Calculated properties

compound & space group & system & method & remark & result & experiment \\
\hline
In4Sn3O12 & P1 & O vacancy, site 1a at 0.57 0.1 0.46 & DD-RSH-CAM & further charges may be stable & transition level above valence band (+2/+1) 3.72 eV; transition level below conduction band (+2/+1) 0.04 eV; transition level above valence band (+1/0) 3.76 eV; transition level below conduction band (+1/0) 0.00 eV & - \\
tetragonal CsNaTe & P4/nmm, tetragonal & sodium on the cesium site & r²SCAN+rVV10 with HSE06 band edges & - & transition level above valence band (+1/0) 0.21 eV; transition level below conduction band (+1/0) 2.69 eV & - \\
Bi2Si3O9 & P63/m & Al on Si's site & r²SCAN with HSE06 band edges & further charges may be stable & transition level above valence band (0/-1) 1.01 eV; transition level below conduction band (0/-1) 4.08 eV & - \\
4H-SiC & P63mc & Ga on Si's site next to Ge on Si's site & HSE06 & - & transition level above valence band (0/-1) 0.23 eV; transition level below conduction band (0/-1) 2.91 eV & - \\
cubic cadmium(II) selenide & F-43m, cubic & arsenic substitutional on selenium & r²SCAN+rVV10 with HSE06 band edges & - & transition level above valence band (0/-1) 0.83 eV; transition level below conduction band (0/-1) 0.69 eV & CdSe (P63mc): defect level above the valence band = 750 meV (for As, acceptor) \\
tetragonal Cd$_{3}$BeTe$_{4}$ & I-42m, tetragonal & cadmium on the tellurium site & r²SCAN+rVV10 with HSE06 band edges & - & transition level above valence band (+2/+1) 0.88 eV; transition level below conduction band (+2/+1) 1.19 eV; transition level above valence band (+1/0) 0.93 eV; transition level below conduction band (+1/0) 1.14 eV; transition level above valence band (0/-1) 1.53 eV; transition level below conduction band (0/-1) 0.54 eV & - \\
příbramite (CuSbSe2) & Pnma & Sn on Sb's site & r²SCAN+rVV10 with HSE06 band edges & - & transition level above valence band (0/-1) 0.03 eV; transition level below conduction band (0/-1) 1.18 eV & - \\
o-hafnium dioxide & Pca2$_{1}$, orthorhombic & scandium–zirconium complex (Sc$_{Hf}$–Zr$_{Hf}$) & HSE06 & - & transition level above valence band (+1/0) 0.46 eV; transition level below conduction band (+1/0) 5.62 eV; transition level above valence band (0/-1) 0.70 eV; transition level below conduction band (0/-1) 5.38 eV & - \\